## Sr3GaN3 [P6_3/m]
HSE06 results
theoretical Eg (direct): 1.55 eV
theoretical SOC-corrected band gap: 1.44 eV